First-principles data

Q: What does PBE+D3(BJ) give for Ta₂PdS₂Se₄ in #12 (+1% biaxial strain in the (010) plane)?
A: The longest distance from Ta to its first shell of neighbours is 2.749 Å and the strain normal to the (010) plane is -0.250 %.

Q: What does DFT-PBEsol give for TaInN₂O in #12 (at 6 GPa)?
A: The longest distance from Ta to its first shell of neighbours is 2.077 Å and the change in volume is -2.830 %.